Computed values

Ca4RhGa (space group C2/c, #15) by r2SCAN -> C44 14.9 GPa, C55 10.6 GPa, C66 6.4 GPa, C15 12.1 GPa, C25 4.3 GPa, C35 0.3 GPa
RbCoRhSe3 (space group P21/m) by r2SCAN (remark: With all its spins parallel, the crystal lies 71 meV per spin above this order in r2SCAN, which is far more than in the model. So its spins don't follow the model, and none of these values can be relied on) -> average spin moment per Co atom including induced moments 2.71 μ_B
NH4V3O7 (space group P-1) by r²SCAN+U+rVV10 -> CBM effective mass 7.30 m_e
SrCoRhO6 (space group P1) by HSE06 -> calculated minimum direct band gap 1.54 eV
CaAu2ZnAl2 (space group P-3m1, #164) by r2SCAN -> closest Au–Al contact distance 2.53 Å, closest Zn–Al contact distance 2.83 Å, closest Ca–Au contact distance 3.26 Å
Mg4PdAu5 (space group P4/mmm, #123) by r2SCAN -> 450 nm reflectance 74 %, 550 nm reflectance 77 %, 633 nm reflectance 80 %, 650 nm reflectance 80 %
Pd6PtZn2 (space group P42/mnm) by r2SCAN -> EFG tensor eigenvalue V_zz for Zn -0.30 ×10²¹ V/m², Zn-site field-gradient asymmetry parameter 0.71, absolute value of eQV_zz/h at the zinc nucleus 0.873 MHz, highest NQR transition frequency for Zn 0.242 MHz
NbNiZn2 (space group P4/mmm, #123) by r2SCAN -> Nb 4d orbital occupancy per atom 4.7, mean energy of the filled niobium 4d states measured from the Fermi level -1.98 eV, Ni 3d orbital occupancy per atom 9.0, mean energy of the filled nickel 3d states measured from the Fermi level -1.72 eV, Zn 3d orbital occupancy per atom 9.9, mean energy of the filled zinc 3d states measured from the Fermi level -7.27 eV
Ni6ZnGa (space group P4/mmm) by r2SCAN -> 450 nm reflectance 61 %, 550 nm reflectance 67 %, 633 nm reflectance 67 %, 650 nm reflectance 67 %
ordered Hf0.5Ti0.5Pt (space group Amm2, #38) by r2SCAN -> density of states at the Fermi level 0.41 per eV per atom
Ba2MnHfO6 (space group Fm-3m, #225) by r²SCAN+U -> Néel temperature 6.1 K, molecular-field ordering temperature 18 K, T_CW -79 K, magnon bandwidth W 8.4 meV, spin-wave velocity v_sw (maximum) 5.9 km s⁻¹, slowest spin-wave velocity v_sw 1.3 km s⁻¹
Dy3PbC (space group Pm-3m, #221) by r2SCAN -> D(E_F) with spin-orbit interaction 0.43 per eV per atom
SrTiNiP2 (space group I-4m2, #119) by r2SCAN -> average volume per atom 18.8 Å³ per atom
Na3PaF8 (space group Pm-3m) by HSE06 -> calculated minimum direct band gap 6.65 eV, calculated fundamental gap including spin–orbit effects 6.46 eV, calculated E_g^dir (with SOC) 6.51 eV
Ca7Sb3N2 (space group Cmmm, #65) by r2SCAN -> real permittivity ε′ at 633 nm 7.1, imaginary part of the dielectric function at 633 nm 2.3
FePd4 (space group I4/m, #87) by r2SCAN -> shear elastic modulus 54.3 GPa, E 148 GPa, Poisson ratio (ν) 0.37, density ρ 11 g cm⁻³, incompressibility K 184 GPa, elastic anisotropy index Aᵁ 1.7